Computed values

Calculations on Pd4AuIn in P4/mmm with r²SCAN+rVV10 yield an average surface energy of the equilibrium crystal shape of 1.635 J/m2, an equilibrium crystal shape (ECS) flatness of 1, an elongation of the equilibrium crystal habit of 1, an ECS sphericity of 0.93 and an energy of formation for a particle 5 nanometres in size of -0.154 eV atom⁻¹.
Calculations on Mg2Si2As3P in C2 (gap: HSE06, wavelength: 589, thickness: 500) with r²SCAN with independent particles and HSE06's gap yield a difference in optical absorption threshold between polarizations of 0.23 eV, an optical absorption coefficient α at 589 nm of 0.01 per μm, a theoretical maximum solar cell efficiency for a film 500 nm thick of 6.8 % and an ion-clamped dielectric constant within the independent-particle approximation (IPA) of 8.37.
Calculations on a (21-31)-oriented surface of YRu3Si2 in #191 with GGA-PBEsol yield a work function φ of 4.5 eV.
With HSE06, we obtain for Mg2C in Fm-3m a formation energy per atom of 0.2 eV atom⁻¹.
With HSE06, we obtain for Al27As26N in #1 a mean atomic volume of 22 Å3/atom.
With r²SCAN, we obtain for a (110)-oriented surface of wallisite TlPbCuAs2S5 (remark: perhaps lowered by a distortion) a surface energy of 0.2 J/m2.
Calculations on a (10-10)-oriented surface of hexagonal K2GeF6 in #186 with r²SCAN yield a surface energy of 0.3 J/m2.
Calculations on Ba2TeBr2 in #164 with r²SCAN yield a mean atomic volume of 41 Å3/atom.